| Compound | Space group | Theory | Result | experimental value |
|---|---|---|---|---|
| Nb<sub>3</sub>Ta<sub>2</sub>Mo<sub>2</sub> | R-3m | hybrid DFT (HSE06) | DOS within ~0.4 eV of E<sub>F</sub> 0.779 states/eV per atom | - |
| tetrataenite (NiFe) | - | DFT-LDA | DOS within ~0.4 eV of E<sub>F</sub> 1.069 states/eV per atom; spin polarisation near the Fermi level 1.36 %; maximum spin magnetic moment on a single atom 2.261 μB | Fe0.5Ni0.5 (alloy, Fm-3m): ordered moment = 2.54 μB (single crystal, for Fe, 300 K, disordered, neutron scattering) |